DFT results

Task: estimate the rev-vdW-DF2//r2SCAN+rVV10 result for the etch step (*O)3Si(CH3) + HF(g) → (*O)2SiF(CH3) + *OH (HF breaking the Si-O back bond) on α-cristobalite SiO₂(101) with a surface Si-CH₃ density of 4.9 nm⁻² (A_cell = 1.63 nm²) (remark: r2SCAN+rVV10 missed its lab check on barriers; a higher saddle may lie on the way; the saddle covers only a later part of the step).
Answer: forward barrier from the adsorbed state 1.31 eV and ΔE‡ measured from the separated reactants 0.90 eV

Task: estimate the r2SCAN+rVV10 result for the ligand transfer F* + Ga(NMe2)3 → NMe2* + GaF(NMe2)2, which hands NMe2 to the added Al atom (originally bonded to 5 F) on α-AlF₃(01-12) with an added AlF₃ monomer (1.92 nm² slab cell) (remark: this method missed its lab check on barriers; a higher saddle may lie on the way; the saddle may be that of another motion).
Answer: activation energy Ea, referenced to the adsorbed state 1.53 eV, energy of the TS referenced to the separated reactants -0.79 eV and reverse barrier from the adsorbed products 1.49 eV